DFT results

a C15 Laves phase CeRh₂(1 1 0) slab was studied in PBE, where its specific surface energy equals 1.36 J/m2. an ordered K₀.₄Na₀.₆N₃(0 0 1) slab [#12] (differently terminated) was studied in r2SCAN+rVV10 (remark: may be polar), where its specific surface energy equals 1.96 J/m2. Within r2SCAN, an Ir₂Si(0 1 1) slab [#62] is found to have a specific surface energy of 2.33 J/m2. Within r2SCAN+rVV10, a B₂CTh(0001) slab [#166] is found to have a specific surface energy of 2.27 J/m2. an AgBiCl₆(0 0 1) slab [#5] was studied in vdW-DF3-opt2, where its specific surface energy equals 0.08 J/m2. a NiSbTh(1 0 0) slab [#216] (different cut, spin-unpolarized) was studied in r2SCAN, where its specific surface energy equals 1.03 J/m2. Within r2SCAN+rVV10, an I₂O₂Pb₃(0 0 1) slab [#12] is found to have a specific surface energy of 0.17 J/m2. Within PBE, the (100) surface of ThSb [Fm-3m] is found to have a specific surface energy of 0.60 J/m2. an Er₃Pt₂(10-10) slab [#148] was studied in r2SCAN, where its specific surface energy equals 1.16 J/m2. Within r2SCAN, a Ca₂Ge₄Mg₄Nd(1 2 1) slab [#71] is found to have a specific surface energy of 0.73 J/m2. a molybdenum borosilicide T2 phase(0 0 1) slab was studied in r2SCAN+rVV10, where its specific surface energy equals 3.18 J/m2. Within r2SCAN+rVV10, the (001) surface of HfPdPb [P4/nmm] is found to have a specific surface energy of 0.95 J/m2. Within r2SCAN, the (10-1) surface of Pb5Sn4Te10 [C2/m] is found to have a specific surface energy of 0.27 J/m2. a La₃Sc(1 0 0) slab [#221] was studied in PBE, where its specific surface energy equals 0.82 J/m2. a GeHfTe(0 0 1) slab [#129] was studied in r2SCAN+rVV10, where its specific surface energy equals 0.22 J/m2. a GaLa₃(1 1 1) slab [#221] was studied in PBE, where its specific surface energy equals 0.72 J/m2. a Cu3Au-type Pt₃Zn(1 1 0) slab was studied in PBE, where its specific surface energy equals 1.67 J/m2. an ordered Ba₀.₂Sr₀.₆Ca₀.₂Pt(0 1 0) slab [#63] was studied in r2SCAN+rVV10, where its specific surface energy equals 0.43 J/m2. a Ca₂Si₃(0 1 0) slab [#63] was studied in r2SCAN, where its specific surface energy equals 0.54 J/m2. an OsReZr₂(1 1 0) slab [#225] was studied in r2SCAN, where its specific surface energy equals 2.63 J/m2. a TeZr₃(1 1 0) slab [#82] was studied in r2SCAN, where its specific surface energy equals 1.31 J/m2. an AsBa₃N(11-20) slab [#194] was studied in r2SCAN+rVV10, where its specific surface energy equals 0.65 J/m2. Within rev-vdW-DF2, the (101) surface of CaPb2I6 [I-4m2] (remark: perhaps lowered by a distortion) is found to have a specific surface energy of 0.12 J/m2. Within optB86b-vdW, a CdCu₂I₄(0 0 1) slab [#12] is found to have a specific surface energy of 0.14 J/m2. Within PBE, a CaCu5-type Ni₅Th(10-11) slab is found to have a specific surface energy of 1.99 J/m2. a Br₂Mo₃S₆(1 0 0) slab [#38] (differently terminated) was studied in r2SCAN+D4, where its specific surface energy equals 0.10 J/m2. Within r2SCAN+rVV10, an OSiYb₃(1 2 0) slab [#62] is found to have a specific surface energy of 1.22 J/m2. Within r2SCAN, the (101) surface of CuPdO2 [Pmmm] is found to have a specific surface energy of 0.87 J/m2. Within r2SCAN, an Al₃CoO₆(10-11) slab [#148] (spin polarization neglected) is found to have a specific surface energy of 2.51 J/m2. Within r2SCAN+rVV10, the (001) surface of Th2N2Te [I4/mmm] (another cut) (remark: may be polar) is found to have a specific surface energy of 1.75 J/m2. Within r2SCAN+rVV10, the (001) surface of SrB4N4Te [P21/m] (another cut) is found to have a specific surface energy of 0.19 J/m2. a Ge₂Ru₂Sr(0 0 1) slab [#139] (differently terminated) was studied in PBE, where its specific surface energy equals 0.99 J/m2.